DFT results

1. Sc₃Zr₇C₉ [P1, No. 1]: DFT (r2SCAN) shear modulus 140 GPa, Young's modulus 335 GPa
2. HgZnGa₃As₃Se₂ [Pca2₁, No. 29]: r2SCAN+rVV10 shear modulus 33 GPa, Young's modulus 86 GPa
3. CoPd [P4/nmm, No. 129]: DFT (r2SCAN) shear modulus 79 GPa, Young's modulus 208 GPa
4. Sc₂GaAs [Cmcm, No. 63]: DFT (r2SCAN) shear modulus 53 GPa, Young's modulus 132 GPa
5. Ta₂S [Pbcm, No. 57]: DFT (r2SCAN) shear modulus 78 GPa, Young's modulus 202 GPa
6. Re₅IrAl₇ [I4mm, No. 107]: DFT-PBEsol shear modulus 113 GPa, Young's modulus 290 GPa
7. AlTi₂Se₄ [Fd3̄m, No. 227]: r2SCAN+rVV10 shear modulus 34 GPa, Young's modulus 89 GPa
8. LiZr₄O₄N₂ [P2/m, No. 10]: DFT (r2SCAN) shear modulus 60 GPa, Young's modulus 152 GPa
9. CaZr₂N₃ [P3̄m1, No. 164]: DFT (r2SCAN) shear modulus 147 GPa, Young's modulus 355 GPa
10. K₂Zr₃Pd₉P₇ [P6̄, No. 174]: DFT (r2SCAN) shear modulus 57 GPa, Young's modulus 148 GPa
11. CuCd₂InSe₄ [I4̄2m, No. 121]: r2SCAN+rVV10 shear modulus 18 GPa, Young's modulus 49 GPa
12. GaAl(BO₃)₂ [R3̄, No. 148]: r2SCAN+rVV10 shear modulus 137 GPa, Young's modulus 341 GPa
13. Ag2CdGeS4 [Pmn21]: r2SCAN+rVV10 shear modulus 15 GPa, Young's modulus 41 GPa
14. Ge9Se2 [P-3m1]: r2SCAN+rVV10 shear modulus 41 GPa, Young's modulus 102 GPa
15. Mg₂ZnBeTe₄ [Pc, No. 7]: r2SCAN+rVV10 shear modulus 20 GPa, Young's modulus 51 GPa
16. Al2WO6 [Pbcn]: r2SCAN+U shear modulus 133 GPa, Young's modulus 336 GPa